Computed values

1. transition state of the gas-phase abstraction Sb(N(CH3)2)3 + H → Sb(CH3NCH2)(N(CH3)2)2 + H2, doublet path: ωB97X-D3(BJ) length of the C-H bond being cleaved 1.26 angstrom, breaking-bond C-H MBO 0.62, incipient H–H bond length 1.08 angstrom, Mayer bond order of the forming H-H bond 0.34
2. conversion of adsorbed CH₃NC(CH₃)NCH₂ and adsorbed oxygen into adsorbed CH₃NC(CH₃)NCH and adsorbed OH on Cu(111): harmonic transition-state theory on optB88-vdW//rev-vdW-DF2 (remark: the same calculation in rev-vdW-DF2 missed its lab check on barriers) common logarithm of the rate constant of the forward reaction in s⁻¹ per site, at 200 °C and unit coverages 5.9, common logarithm of the rate constant of the forward reaction in s⁻¹ per site, at 300 °C and unit coverages 7.2, common logarithm of the rate constant of the forward reaction in s⁻¹ per site, at 400 °C and unit coverages 8.1, log10 kb (s⁻¹ per site, unit coverages) at 300 °C 6.5
3. Ru(0001) with no preadsorbed species, band of the symmetric C-H stretch of CH3 bonded to C (one mode per cell) at the reacting site before the step Et* → CH2=CH2* + H* (earlier: Et is adsorbed alone), 1.0 nm² cell: rev-vdW-DF2 (remark: not checked against measurements) out-of-plane IR intensity per cell 16 km/mol
4. amorphous In-Ga-Zn oxide (In:Ga:Zn = 4:1:1), O atom (bonded to 2 In and 2 Zn at 1.95 to 2.20 Å), defect-free, quenched sample 6: r2SCAN with semicore states (remark: such values missed their lab check; a learned potential made the glass; the sign means little, as η is near 1) ¹⁷O NMR quadrupolar coupling parameter C_Q 1.88 MHz
5. Co (cobalt) [P6₃/mmc], step along the [12̄10] direction, of the type produced by an offcut toward (101̄0), on the (101̄1)-oriented surface, unreconstructed, terrace ending in a close pair of planes, one layer high, from the vicinal (30-32) surface with terraces 12.5 Å wide, second lowest-energy edge termination in PBEsol, whose least coordinated atom is Co with 6 neighbours: LDA on rescaled PBEsol geometries (remark: the same calculation in r2SCAN+rVV10 missed its lab check; depends on the convention for the terraces' area, here their perpendicular projection) formation energy per step-edge period 548 meV, E_step per unit length 225.6 meV/Å
6. hexagonal lanthana [P3̄m1], N substituting for O (NO), net spin 0 μB at charge +7 and 1 μB at charge +6, in a metastable form at charge +7: HISS (remark: it has rearranged away from the named sites; a lower electronic state was found; one charge is never the lowest (negative U); an unsure charge correction; the host also self-traps holes; such barriers missed their lab check, and real ones can be far lower) classical barrier to hole trapping by the defect in charge state +6, from configuration-coordinate curves 0.29 eV, Marcus barrier for valence-band hole capture by the +6 charge state 0.25 eV
7. wurtzite AlN with 8.33% Mg and 8.33% Zr on the cation sublattice, (0001) film at -2% biaxial strain, one quasi-random Al40Mg4Zr4N48 cell, uniform polarization reversal through the layered hexagonal structure: r2SCAN+rVV10 mean anion displacement relative to the cations 1.221 angstrom, effective charge of an anion over its travel -2.93 e
8. IrSi (iridium monosilicide) [Pnma], interstitial Ru (Ruᵢ): DFT-r2SCAN partial charge on ruthenium from Bader analysis -1.15 e, Ru magnetic moment 0 Bohr magnetons, defect relaxation volume 18.4 Å³, shortest Ru-Si interatomic distance 2.25 angstrom, shortest Ru-Ir interatomic distance 2.60 angstrom
9. solution-phase oxidation by HO₂⁻ of the Si–Si linkage in SiF₃–SiH₂SiH₃ (a cluster mimicking silicon, with water as solvent), 3 further explicit waters, etchant at 1 mol/L, multistep oxidation: ωB97M-V/C-PCM//B3LYP-D4 (remark: this method missed its lab check; the change with temperature is unreliable; another path, with a much lower barrier, may be taken instead) log10 of the Eyring rate constant per bond (s⁻¹) at 80 °C and 1 M etchant 2.4
10. AlN(0001) with 3/4 ML of F (1 ML = one per top-layer Al atom), surface Al atom (bonded to 3 N; 1.9 Å below the adsorbate-free surface's top heavy atom) beside intact adsorbed ZnEt2, coverage 1.00 per nm²: r2SCAN+rVV10 (remark: the slab has an unscreened polarization field; at best metastable, as a reacted form is lower; a bond of the surface opens) minimum bond distance r_min(Al–N) 1.84 angstrom, largest bonded Al–N distance 1.85 angstrom
11. bilayer of GaSe-type Ga2SSe (S-Ga-Ga-Se from the bottom) on HfS2 sliding from AbC AbbA to AbC BccB stacking, sites lettered from the bottom, anions in capitals, strained to a common lattice: rev-vdW-DF2 (remark: not checked against measurements) lattice parameter 3.654 angstrom, Δ(V_vac,top − V_vac,bottom) -0.8 mV, switchable 2D polarisation (half the magnitude of the change in vertical dipole per unit area) 0.004 pC/m
12. cubic yttria [Ia3̄], Ge substituting for Y paired with Al substituting for Y (GeY–AlY), charge -1, C1 symmetry, local vibrational mode: the 2nd highest of 3 found about its light atoms, mainly a stretch of O-Al: DFT-r2SCAN mode kinetic energy fraction on O at 1.82 Å from the defect's Al 0.50, fraction of the mode's kinetic energy localized on the defect's Al atom 0.14, fraction of the mode's kinetic energy on a nearby O atom 0.07
13. gas-phase abstraction reaction of Ta(CH₃)₃Cl₂ with SiCl₃ to give Ta(CH₃)₃Cl and SiCl₄: r2SCAN-D4//ωB97X-D3(BJ) (remark: the same calculation in ωB97M-V missed its lab check on transition metals' reaction enthalpies; strong spin-orbit coupling is left out) ΔH_rxn at 298 K -13.0 kJ/mol
14. Nb-site In in amorphous NbN, mean over sites: DFT-r2SCAN (remark: not checked against measurements; a learned potential made the glass; some hops differ from the host atom's; some hops end in hardly any well; sites were chosen for an easy hop of the host's atom) difference in vacancy-mediated diffusion activation energy from Nb self-diffusion, taken as barrier difference less vacancy binding energy -1.47 eV
15. H-containing Si vacancy near the interface of Si₃N₄ on (001) Si, 3.8 Å into the Si from interface 1: DFT-HSE06 (remark: one site in one model; the passivant doesn't stay bonded at the defect; its rebonding leaves an atom further out short of a bond) net spin polarization N↑ − N↓ in charge state +2 1 Bohr magnetons, nearest-neighbour distance of the H atom (H–Si), q = +2 1.501 angstrom, partial charge of the hydrogen atom from intrinsic atomic orbitals, charge state +2 -0.15 e, largest local magnetic moment by Hirshfeld analysis, on Si, charge state +2 0.46 Bohr magnetons
16. single In atom on unsupported pristine trigonal-prismatic (1H) monolayer WSe₂ at 6% equibiaxial tensile strain, where it lands: r2SCAN+rVV10 Bader partial charge of indium 0.67 e, nearest-neighbour In–Se distance 2.98 angstrom
17. Cr in place of Ga at the 180° domain wall on (21-30) in wurtzite GaN, an IDB* with a kink every 2½ cells, whose step moves those kinks, charge 0, one defect per 87 Å² of wall: r2SCAN+rVV10 (remark: not checked against measurements) Eb (wall step through the defect, easier direction) 0.953 eV, energy barrier for the domain wall to step through the defect in the harder direction 0.967 eV, overall migration barrier of the domain wall past the defect in the easier direction 1.423 eV, Ea for domain-wall motion past the defect (overall, hard direction) 1.424 eV, activation energy for motion of an equal area of pristine domain wall 1.138 eV
18. beta-Ga2O3 [C2/m], Os on Ga's site, charge +2, spin 3/2, on the Ga site with 6 O at a mean 2.00 Å, about Cs symmetry, nucleus: Os with 6 O at 1.92 to 2.00 Å, part of the defect and with the most spin: PBEsol on HSE06 geometries (remark: transition-metal guests' couplings missed their lab check; the orbital term is left out, and may be large; the isotropic part lacks core polarization) Os-189 anisotropic HFCC b (A∥ = a + 2b) 2.37 MHz
19. reaction Ni(iPr-dad)2* → Ni(CH3CH(CH3)NCHCHNC(CH3)CH3)(iPr-dad)* + H* on Ni/Si-terminated NiSi(111) precovered with 1.3 N(CH3)2 per nm², 1.54 nm² cell, iPr-dad: 1,4-diisopropyl-1,4-diazabutadiene: rev-vdW-DF2 (remark: this method missed its lab check on clean surfaces' barriers) barrier height from the adsorbed reactant to the transition state 0.88 eV, ΔEa,app (covered − clean), with gas-phase reference states 0.52 eV
20. the reaction SiHCl3* → SiHCl2* + Cl* on Co/Si-terminated CoSi(100) precovered with 2.6 acac per nm², 1.56 nm² cell, acac: acetylacetonate: harmonic transition-state theory on RPBE//rev-vdW-DF2 (remark: a lower path may have been missed; DFT didn't follow the whole path; the reactant is unbound in this method, so this means little) log10(k1/s⁻¹), forward step, T = 200 °C -9.1, log10(k1/s⁻¹), forward step, T = 300 °C -5.5, log10(k1/s⁻¹), forward step, T = 400 °C -3.0
21. Si dangling bond (backed by two Si and one Ge) with added F near the interface of nitrided SiO2 on Si0.75Ge0.25(110) strained to Si, 0.7 Å into the Si0.75Ge0.25 from interface 1: DFT-HSE06 (remark: one site in one model; the site was built around H, so may be tight; a lower structure may be missing; not checked against measurements) F binding energy (positive if bound) relative to interstitial F 9.4 Å into Si₀.₇₅Ge₀.₂₅, Fermi level at the Si₀.₇₅Ge₀.₂₅ VBM 2.72 eV, E_bind(F) w.r.t. F_i 9.4 Å into Si₀.₇₅Ge₀.₂₅, positive if bound, EF = E_midgap of Si₀.₇₅Ge₀.₂₅ 3.17 eV, binding energy of F (positive for bound) referenced to the F interstitial 9.4 Å deep in Si₀.₇₅Ge₀.₂₅, EF at the conduction-band minimum of Si₀.₇₅Ge₀.₂₅ 2.65 eV
22. gaseous SiMe3(nBu), name: butyltrimethylsilane: binary-encounter-Bethe (BEB) theory on G0W0 levels//ωB97X-D3(BJ) (remark: not checked against measurements) total electron-impact ionization cross section at 100 eV 24.2 Å², total electron-impact ionization cross section at 200 eV 18.8 Å², total electron-impact ionization cross section at 500 eV 10.8 Å², total electron-impact ionization cross section at 1000 eV 6.48 Å²
23. Ir(111) with no preadsorbed species, band of the antisymmetric N-C stretch of CH3 bonded to N (the highest in wavenumber of 3 such; one mode per cell) at the reacting site after the step Ti(NMe2)4 → Ti(NMe2)3* + NMe2*, 1.0 nm² cell: r2SCAN+rVV10 (remark: such values missed their lab check in r2SCAN+rVV10; the product may have lower forms) harmonic frequency 1168 cm-1
24. gas-phase RuHCl(CO)₃···AlH₃ adduct formed prior to ligand exchange to RuH₂(CO)₃ and AlH₂Cl, singlet: PBE0-D3(BJ)//ωB97X-D3(BJ) (remark: not checked against measurements) enthalpy relative to the separated reactants at 298 K -146.7 kJ/mol
25. reaction HN(CH₃)₂* → N(CH₃)₂* + H* on Al-terminated D023-ZrAl₃(110): rev-vdW-DF2 length of the breaking N-H bond in the transition state 1.61 angstrom, transition-state imaginary-mode wavenumber with immobile slab atoms, sign dropped 783 cm-1, net Bader charge of the adsorbate at the transition state -1.05 e, zero-point energy correction to the forward activation energy -0.27 eV
26. α-Ga₂O₃ (R-3c) doped with Al on 6.25% of the Ga sites (2.6×10²¹ cm⁻³), periodic array of neutral dopants, at the undoped r2SCAN lattice: DFT-r2SCAN (remark: not checked against measurements) mean lattice strain Δa/a on cell relaxation -0.263 %, c-axis lattice strain upon cell relaxation -0.209 %, lattice strain perpendicular to the c axis upon cell relaxation -0.291 %, fractional lattice constant change divided by dopant number density -1.02 Å³, calculated lattice-strain contribution to the doping-induced band gap change 0.090 eV
27. gaseous W(NtBu)2, name: bis(tert-butylimido)tungsten: binary-encounter-Bethe (BEB) theory on G0W0 levels//ωB97X-D3(BJ) (remark: not checked against measurements; spin-contaminated) total electron-impact ionization cross section at 8 eV 0.415 Å², total electron-impact ionization cross section at 10 eV 1.33 Å², total electron-impact ionization cross section at 12 eV 2.90 Å², total electron-impact ionization cross section at 15 eV 6.68 Å², total electron-impact ionization cross section at 20 eV 14.5 Å², total electron-impact ionization cross section at 30 eV 25.1 Å²
28. first transition state (TS1) for aqueous Si-N scission in the SiCN model cluster Si(CH₃)₂(NH₂)-NHSiH₃ by H₃PO₄ in the presence of H₃O⁺, 3 further explicit waters, etchant at 1 mol/L, its parts already together, associative path; at this point: Si-O forms: ωB97M-V/SMD//B3LYP-D4 (remark: the vibrations don't confirm a saddle) Wiberg index of the scissile Si–N bond to the leaving group 0.81, IAO atomic charge at the Si centre 1.60 e, IAO partial charge of the leaving nitrogen atom -1.16 e, forming-bond Si–O Wiberg index 0.05
29. Ni3Si [Pm-3m], Ir migration by the vacancy mechanism, on Ni's site, paired with a vacancy of Ni, rich limits set by the pure elements or spontaneous vacancies, ignoring other compounds: PBEsol on r2SCAN geometries (remark: the same calculation in r2SCAN missed its lab check; diffusion in real samples may be far faster) activation energy of diffusion with equilibrium vacancies, Ni-rich 2.91 eV, activation energy of diffusion with equilibrium vacancies, Si-rich 2.20 eV
30. slab model of the orthorhombic Pca21 ZrO₂ (001) surface (free-standing, 6 cation layers), polar axis c, 1×2 cell, with 2 × (OH⁻ added on the positive face and H⁺ added on the negative face), doped with 2 In for Zr and 1 O vacancy per 53 Å² cell, dopants in the middle layers: r2SCAN on r2SCAN+rVV10 geometries (remark: not checked against measurements; includes a rearrangement of a face) E_sol(In) per In, bixbyite In₂O₃ absorbed, monoclinic ZrO₂ expelled 0.211 eV per In
31. amorphous 1:3:6 indium-gallium-zinc oxide, O atom (of a hydroxyl; neighbours Zn at 1.90 Å (which has 4 O), Zn at 2.21 Å (5 O), In at 2.30 Å (6 O); H at 0.997 Å; 1.0 Å from the defect) at interstitial H (charge -1; as a hydroxyl; nearest metals Zn at 2.3 Å, Zn at 2.4 Å, Ga at 2.6 Å, Zn at 2.6 Å and In at 3.0 Å): r2SCAN ΔSCF (remark: a learned potential made the glass; metals trap two of the electrons, and in HSE06 such forms are almost never as stable as charge +1; includes a lasting rearrangement of the glass; without the cell's charged background, about 0.2 eV higher per unit of positive charge) O 1s BE shift vs. mean O BE of the defect-free film 0.16 eV
32. single gas-phase pair of neutral Co and Sb atoms, lowest electronic state found, head-on collision, by centre-of-mass energy: scalar-relativistic CCSD(T) (remark: not checked against measurements) turning-point distance for a collision energy of 3 eV 1.789 angstrom, turning-point distance for a collision energy of 10 eV 1.590 angstrom, turning-point distance for a collision energy of 30 eV 1.368 angstrom